Compound  System  Functional  Remark  Result
mono-H-terminated Si(111), one H per top-layer Si  etch step (*Si)SiF3 + H2O(g) → *SiH + SiF3(OH)(g) (H2O breaking the last Si-Si back bond), 1.15 nm² supercell  r2SCAN+rVV10  -  change in zero-point energy from the adsorbed state to the transition state -0.11 eV; change in zero-point energy from the separated reactants to the transition state -0.06 eV; zero-point energy correction to the pre-reaction adsorption energy 0.05 eV; ZPE correction to the reaction energy (separated reactants → separated products) -0.01 eV
α-cristobalite SiO$_{2}$(101) with NH$_{2}$ at an areal density of 4.9 × 10¹⁴ cm⁻²  reaction N-H* + AlMe3 → N-AlMe2* + CH4 (first ligand exchange), cell area 1.63 nm²  r2SCAN+rVV10  the surface is metastable, as it has a lower form  ΔZPE‡ relative to the adsorbed pre-reaction complex -0.08 eV; ΔE$_{ZPE}$ of the TS, referenced to infinitely separated reactants -0.07 eV; ZPE correction to E$_{ads}$ (before reaction) 0.00 eV; ZPE correction to the reaction energy from separated reactants to separated products -0.01 eV